First-principles data

MgZnO$_{2}$, Pmc2₁ phase, with 6.25% of Zn replaced by Nb (1.3 × 10^21 cm^-3), ordered alloy, periodic array of neutral dopants, at the undoped r2SCAN lattice, no spin-orbit coupling
functional: TASK on r²SCAN geometries
remark: the same calculation in HSE06 missed its lab check
E$_{F}$ − E$_{VBM}$: 4.690 eV
upward shift of the absorption onset energy: 0.920 eV
conduction-electron optical mass m$_{opt}$: 0.549 m_0
unscreened plasma frequency: 1.82 eV

cubic SrTiO$_{3}$ (Pm-3m) with Cl at 2.08% of the O positions and a dopant density of 1.0 × 10²¹ /cm³, periodic array of neutral dopants, at the undoped r2SCAN lattice, no spin-orbit coupling
functional: LAK on r²SCAN geometries
remark: the same calculation in HSE06 missed its lab check; forms that distort the whole host were lower
E$_{F}$ − E$_{VBM}$: 2.757 eV
conduction-electron optical mass m$_{opt}$: 0.776 m_0
unscreened plasma frequency: 1.36 eV

CdSe:Cl (wurtzite, P6₃mc) with Cl replacing 2.78% of the Se atoms (4.9×10²⁰ cm⁻³), periodic array of neutral dopants, at the undoped r2SCAN+rVV10 lattice, no spin-orbit coupling
functional: LAK on r²SCAN geometries
remark: the same calculation in HSE06 missed its lab check
E$_{F}$ − E$_{VBM}$: 2.417 eV
upward shift of the absorption onset energy: 1.092 eV
conduction-electron optical mass m$_{opt}$: 0.344 m_0
unscreened plasma frequency: 1.40 eV

Zn$_{2}$SnO$_{4}$ (P$_{4122}$) with 6.25% of the O sites occupied by Cl (3.1×10²¹ cm⁻³), periodic array of neutral dopants, site beside 3 Zn and 1 Sn, at the undoped r2SCAN lattice, no spin-orbit coupling
functional: HSE06 on r²SCAN geometries
remark: this method missed its lab check
E$_{F}$ − E$_{VBM}$: 4.985 eV
upward shift of the absorption onset energy: 1.759 eV
conduction-electron optical mass m$_{opt}$: 0.570 m_0
unscreened plasma frequency: 2.73 eV

cubic BN (F-43m) with Ge at 6.25% of the B positions and a dopant density of 5.3 × 10²¹ /cm³, periodic array of neutral dopants, at the undoped r2SCAN lattice, no spin-orbit coupling
functional: TASK on r²SCAN geometries
remark: the same calculation in HSE06 missed its lab check; the Fermi level is uncertain
E$_{F}$ − E$_{VBM}$: 6.298 eV